Simulation summary

r²SCAN run on BaReN3 (space group Cmcm, No. 63), same cell size and shape as BaMnN3 finished: density of states within about 0.2 eV of the Fermi level = 0.277 states/eV per atom
vdW-DF3-opt2 run on Ta2Nb7 (space group C2/m), +2% biaxial strain in the (100) plane, other dimensions held finished: density of states within about 0.2 eV of the Fermi level = 1.554 states/eV per atom